Calculated properties

formula & space group & theory & result \\
\hline
barium zinc silicide Ba3Zn2Si4 & C2/m & r2SCAN & electrons per atom (filled shells, Ba 5p) 6.0; band centre from the Fermi level (filled shells, Ba 5p) -13.70 eV; electrons per atom (filled shells, Zn 3d) 10; band centre from the Fermi level (filled shells, Zn 3d) -7.54 eV; electrons per atom (filled shells, Si 3p) 3.7; band centre from the Fermi level (filled shells, Si 3p) -2.46 eV \\
cobalt platinum selenide CoPt2Se6 & C2/m & r2SCAN+rVV10 & interband ε2 (0.5 eV) 23; interband ε2 (0.75 eV) 11; interband ε2 (1 eV) 11; interband ε2 (1.25 eV) 12; interband ε2 (1.5 eV) 15; interband ε2 (2 eV) 14 \\
HfTi2GaC & P4/mmm & r2SCAN & quadrupole coupling size (Ti) 79.9 MHz; highest NQR line (Ti) 17.1 MHz; field gradient Vzz (Ga) 2.33 ×10²¹ V/m²; field gradient's asymmetry (Ga) 0.00; quadrupole coupling size (Ga) 9.65 MHz; highest NQR line (Ga) 4.83 MHz \\
Y3RhPd2 & Cmmm & r2SCAN & elastic constant (C44) 32.5 GPa; elastic constant (C55) 32.0 GPa; elastic constant (C66) 39.4 GPa \\